A surface Hf atom (bonded to 6 O, and to N of the adsorbate; 1.7 Å below the adsorbate-free surface's top heavy atom) beside the adsorbed product of the step O-Hf(NEtMe)3* + H2O → O-Hf(NEtMe)2(OH)* + HNEtMe (earlier: Hf(NEtMe)4 binds at O-H and loses NEtMe as HNEtMe) on hydroxylated monoclinic HfO2(-111), with 2.3 terminal OH and 2.3 bridging OH per nm² (coverage 0.76 per nm²) was studied in PBEsol ΔSCF on r2SCAN+rVV10 geometries (remark: its lab check passed, but had no case like this; the product may have lower forms; less sure for a transition metal in a compound), where its Hf 4f7/2 relative binding energy (substrate line set to zero) equals 0.05 eV.